PdNi₇Ge₂Si₆ [Pm], neutral Ge_Ni defect (next to 2 Ni, 2 Pd and 6 Si), 32 atoms/cell by HSE06 → DOS near E_F (about ±0.4 eV) 0.261 states/eV per atom
Y3RhNi [P21/m] by PET-OMat-S (machine-learned potential) → wavenumber of the lowest-lying optical phonon at the Brillouin zone centre (negative if imaginary) 64.25 cm-1
A15 Mo₃Si, Pb_Mo defect, on 1 of 24 sublattice sites by mBEEF (remark: doubtful: the average over energy may be far from the value at the Fermi level itself, and can even change the other way) → DOS near E_F (about ±0.4 eV) 0.519 states/eV per atom
Hf₂TaRu [P4/mmm] by PBEsol → calculated bandgap energy 0.0 eV
Ca₂La₂Ru [P4/mmm] by r2SCAN → a 5.459 Å, c-axis length 5.996 Å
SrMgAg₅, (100) slab, ca. 7 Å thick by HSE06 → calculated bandgap energy 0.0 eV
Sr₃Cr₂O₈ [C2], neutral V_Sr defect (8-fold site), 26 atoms/cell by HSE06 (remark: doubtful) → calculated widest gap in the density of states around E_F 2.250 eV
NbSeO5 [P1], neutral O vacancy (site 10 of 10), 28-atom cell by optB88-vdW → calculated widest gap in the density of states around E_F 2.610 eV, calculated HOMO-LUMO energy gap ΔE_HL 2.610 eV
LuVNO [P4/mmm], neutral v_Lu defect, 32 atoms/cell by r2SCAN → average outward displacement of the defect's nearest neighbors 0.042 Å, largest displacement of a host atom 0.503 Å
CuNbO₃ [P1̄], (010) slab, 18.0 Å thick layer by BEEF-vdW → ionization potential 5.5 eV
ScPtIn₂ [Cmcm], (001) slab, 11.4 Å thick layer by HSEsol → work function Φ 4.1 eV
La₂Pt₄NiGa₃ [P4̄m2] by r2SCAN → DOS near E_F (about ±0.4 eV) 0.606 states/eV per atom